First-principles data

hafnium oxide (HfO₂) (space group Pca2₁, no. 29), C_O, O site surrounded by 3 Hf atoms averaging 2.10 Å away, m_tot(q = +1) = 1 μB, m_tot(q = 0) = 0 μB, q = +1 not in its ground-state configuration by HISS + one-dimensional multiphonon theory with HSE06 coupling (remark: other routes probably dominate; depends on where the coupling is taken; such values missed their lab check badly, and real capture can be far faster) -> σn(T = 300 K) for direct multiphonon capture of an electron at a defect of charge +1 1e-23 cm²
the reaction Cu(Me-amd)* → Cu(CH3NC(CH3)NCH2)* + H* on Al-terminated θ-CuAl2(001) precovered with 2.7 CH3CH(CH2)CH3 per nm², 1.46 nm² cell, Me-amd: N,N'-dimethylacetamidinate by harmonic transition-state theory on optB88-vdW//rev-vdW-DF2 (remark: the same calculation in rev-vdW-DF2 missed its lab check on clean surfaces' barriers; the surface itself rearranges; the layer rearranges into a higher form than its reference, and a lower one may exist; the search may have missed a lower arrangement of the layer; may be too fast, as any rise to the separated fragments isn't counted) -> decadic logarithm of the forward rate coefficient in s⁻¹ at 200 °C 4.3, decadic logarithm of the forward rate coefficient in s⁻¹ at 300 °C 5.7, decadic logarithm of the forward rate coefficient in s⁻¹ at 400 °C 6.6, log10 of the reactive sticking probability at 300 °C, assuming no blocking by the layer 0.0
Si in bcc W (at the Σ13 (431)[1̄11] STGB), substitutional at W site, 0.98 solute atoms/nm² by DFT-r2SCAN -> shortest Si–W interatomic distance 2.49 Å, Bader charge qB of the Si impurity -0.57 e, additional expansion perpendicular to the boundary plane vs. the clean boundary -0.05 Å
Sn substitution for Ti at the (011) TB of C54 TiSi₂, substituting on the most compressed Ti site, one solute atom per 1.13 nm², with a the shortest axis and c the longest by DFT-r2SCAN (remark: not checked against measurements) -> E_seg relative to a substitutional site in bulk TiSi₂ (negative if bound) 0.40 eV
low quartz (silica), Re_Si, charge +1, spin 1, about C2 symmetry, nucleus: Si with 4 O at 1.59 to 1.66 Å, 3.24 Å from the atom with the most spin, mean of 2 alike by DFT-HSE06 (remark: the isotropic part lacks core polarization) -> ²⁹Si Fermi contact term -7.92 MHz, anisotropic ²⁹Si hyperfine constant b (A∥ = a + 2b) -1.03 MHz
Ca/Zr co-doped SrTiO₃ perovskite (1 Ca replacing Sr and 1 Zr replacing Ti per 8 f.u.), one special quasirandom structure, stress-free, space group P1, pseudo-cubic axes ordered a ≤ b ≤ c by PBEsol on r²SCAN+rVV10 geometries (remark: not checked against measurements) -> average Born effective charge of Ti along the a axis 6.66 e, average Born dynamical charge of Ti along b 6.73 e, mean Z*cc(Ti) 6.51 e, average Born effective charge of Zr along the a axis 6.54 e, average Born dynamical charge of Zr along b 6.59 e, mean Z*cc(Zr) 6.47 e
Ni₂Al₃ (space group P3̄m1, no. 164), Ni vacancy (V_Ni) diffusion, self-diffusion, X-rich limits taken at the pure elements or where vacancies form spontaneously, without other compounds of the system by RPBE on r²SCAN geometries (remark: the same calculation in r2SCAN missed its lab check; the whole cell distorts, so it may depend on the cell's size; diffusion in real samples may be far faster) -> activation energy of diffusion with equilibrium vacancies, Ni-rich 4.19 eV, activation energy of diffusion with equilibrium vacancies, Al-rich 2.70 eV
4H-silicon carbide (space group P6₃mc, no. 186), (N_C + Nᵢ) complex, C site with quasi-cubic stacking, spin magnetic moments of 1 μB in the +1 charge state and 0 μB in the 0 charge state, with the 0 state in a metastable atomic configuration by HSE06 + one-dimensional multiphonon theory (remark: it has rearranged away from the named sites; the carrier changes its orbital on the way; from an extrapolated curve; such values missed their lab check badly, and real capture can be far faster) -> direct NMP hole capture cross section, 300 K, charge state 0 3.5e-15 cm², direct NMP hole capture cross section, 150 K, charge state 0 5e-15 cm², direct NMP hole capture cross section, 450 K, charge state 0 2.8e-15 cm², hole capture coefficient Cp at 300 K by direct multiphonon capture, initial charge state 0 3.2e-08 cm³/s, Ea of the hole-capture cross-section σp(T) around 300 K (initial charge state q = 0) -0.01 eV
Pt atom occupying an Ta site in amorphous Ru₅₀Ta₅₀, averaged over the different sites by PBEsol on r²SCAN geometries (remark: the same calculation in r2SCAN missed its lab check; a learned potential made the glass; only 2 sites gave a value; sites were chosen for an easy hop of the host's atom) -> activation energy of the vacancy hop relative to that of Ta itself (difference in barriers minus vacancy binding) 0.42 eV
zircon (ZrSiO₄), (V_O + V_Si) complex, charge -3, spin 1/2, about Cs symmetry, nucleus: Zr with 7 O at 2.00 to 2.36 Å, 3.71 Å from the atom with the most spin by DD-PBE0 on HSE06 geometries (remark: not checked against measurements; the sign means little, as η is near 1) -> quadrupolar coupling constant of ⁹¹Zr -48.4 MHz
β-Si3N4(0001) with 6.0 NH2 and 6.0 NH per nm², reaction N-H* + SnMe(NMe2)3 → N-SnMe(NMe2)2* + HNMe2 (first ligand exchange), 1.50 nm² cell by r²SCAN+rVV10 (remark: charges from the smooth valence density) -> net Bader charge of the reacting H at the TS 0.49 e, net Bader charge of the reacting Sn at the TS 2.00 e
gas-phase protonolysis TS for SiBr₄ + (CH₃)₂NNH₂ → SiBr₃NHN(CH₃)₂ + HBr, via the spin-singlet route by ωB97X-D3(BJ) -> H-Br distance (forming bond) 2.02 Å, Mayer bond order between the bond-forming H and Br atoms 0.31
Mn-doped wurtzite ZnO with Mn on 25% of cation sites, 0 GPa, one Zn₃₆Mn₁₂O₄₈ quasirandom supercell, spatially uniform +P to −P switching through P6_3/mmc by DFT (LDA) (remark: not checked against measurements; an electronic state is unsure; a structure has almost no gap, so the k-mesh may be too coarse) -> barrier height for polarization switching 99.1 meV per formula unit, energy offset of the reversed-polarization state from the starting state, without dopant migration -0.1 meV per formula unit
HfZrO4 (space group Pc), Sr on Hf's site, polar orthorhombic phase, Hf and Zr in alternate (001) planes, charge 0, atom: O with 1 O at 1.49 Å, 1 Hf at 2.13 Å, 1 Zr at 2.19 Å and 1 Sr at 2.61 Å, 2.6 Å from the defect by r²SCAN ΔSCF (remark: such values missed their lab check) -> initial-state O 1s binding-energy shift with respect to the corresponding site in the pristine crystal 3.11 eV
single B adatom on clean TiC(100) by RPBE (remark: the same calculation in r2SCAN+rVV10 missed its lab check on barriers) -> hopping barrier along the easiest diffusion direction 1.496 eV
h-boron nitride, (Al_B + C_B) complex, at the measured lattice, charge 0, spin 1/2, about C1 symmetry, nucleus: N with 1 C at 1.40 Å and 2 B at 1.43 to 1.46 Å, 1.4 Å from the atom with the most spin by r²SCAN on HSE06 geometries -> e²Qq/h (¹⁴N) 2.10 MHz, N↑ − N↓ in the atom's Voronoi cell 0.026 electrons
zinc-blende GaP (space group F-43m), Pt on Ga's site, charge -2, spin 1/2, about Cs symmetry, nucleus: P with 4 Ga at 2.35 to 2.38 Å, 5.87 Å from the atom with the most spin, mean of 4 alike by DFT-HSE06 (remark: the isotropic part lacks core polarization) -> isotropic hfcc a(³¹P) 50.3 MHz, ³¹P anisotropic hyperfine coupling constant b (A∥ = a + 2b) 7.43 MHz
reaction Ti(N(CH3)2)2Cl2* → Ti(N(CH3)2)Cl2* + N(CH3)2* on Al-terminated Al3Ti(110) precovered with 2.9 CH3CH(CH2)CH3 per nm², 1.4 nm² of surface per periodic cell by rev-vdW-DF2 (remark: the layer rearranges into a higher form than its reference, and a lower one may exist; the search may have missed a lower arrangement of the layer) -> d(Ti–N) at the transition state for the bond being cleaved 3.27 Å, modulus of the imaginary harmonic frequency of the transition structure on a rigid slab 120 cm^-1, zero-point energy correction to the forward activation energy -0.05 eV
otherwise bare GaN(101̄0), reaction GeH4(g) + NH2* → NH(GeH3)* + H2(g) (exchange with a surface group; the two bonds swap partners) at a surface Ga atom, adjacent N-H group, surface supercell of 1.32 nm² by transition-state theory on RPBE//r²SCAN+rVV10 (remark: not checked against measurements) -> log10 of the gas-surface reaction rate in s⁻¹ per free site at a reactant gas pressure of 1 Torr and 700 °C -1.2, log10 of the gas-surface reaction rate in s⁻¹ per free site at a reactant gas pressure of 1 Torr and 900 °C -0.6, log10 of the gas-surface reaction rate in s⁻¹ per free site at a reactant gas pressure of 1 Torr and 1100 °C -0.1
ruthenium monosilicide (RuSi) (space group Pm3̄m, no. 221), Be_Si by RPBE on r²SCAN geometries (remark: not checked against measurements; may not be converged with the cell's size) -> dissolution energy of Be with elemental bulk Be and Si as reference states -0.37 eV
MoI₄(ads) on Mo₃Si(110) (Si-term., 3.7 N(CH₃)₂/nm² preadsorbed), 1.35 nm² of surface per periodic cell by rev-vdW-DF2 (remark: the layer rearranges into a higher form than its reference, and a lower one may exist; the search may have missed a lower arrangement of the layer) -> net atoms-in-molecules (AIM) charge of the adsorbate -0.77 e, adsorption-induced work function shift Δφ 1.22 eV, highest adsorbate normal-mode frequency (harmonic approximation) 237 cm^-1
the gas-phase protolysis YCl3 + N2H4 → Y(NH2NH)Cl2 + HCl by collision-limit rate theory on r²SCAN-D4//ωB97X-D3(BJ) (remark: the same calculation in ωB97M-V missed its lab check on rates; no saddle was found, and the real rate may be far lower; the pair may be trapped as a complex) -> log10 of an upper bound on the high-pressure-limit rate coefficient in cm³ molecule⁻¹ s⁻¹ at 100 °C -16.4, log10 of an upper bound on the high-pressure-limit rate coefficient in cm³ molecule⁻¹ s⁻¹ at 200 °C -15.0, log10 of an upper bound on the high-pressure-limit rate coefficient in cm³ molecule⁻¹ s⁻¹ at 300 °C -14.0, log10 of an upper bound on the high-pressure-limit rate coefficient in cm³ molecule⁻¹ s⁻¹ at 400 °C -13.3
initially bare In0.5Ga0.5As(110), after adsorbing 2.7 Cl per nm², 1.46 nm² cell by r²SCAN+rVV10 (remark: a rebuilt layer, which a real surface needn't reach; from a provisional projection; the alloy is an ordered stand-in) -> mean ICOHP of the intact Ga–As back bonds before modification, for surface Ga bonded to 1 Cl of the added atoms -5.44 eV, final-state average ICOHP of the unbroken back bonds to As of surface Ga atoms having 1 added Cl neighbours -5.07 eV
palladium silicide (Pd₂Si) (space group P6̄2m, no. 189), Au_Si, lowest-energy inequivalent site, rich limits bounded by the elemental phases or spontaneous vacancy formation, competing compounds not considered by RPBE on r²SCAN geometries (remark: not checked against measurements) -> heat of solution of bulk gold at the Pd-rich limit -0.28 eV, heat of solution of bulk gold at the Si-rich limit 1.71 eV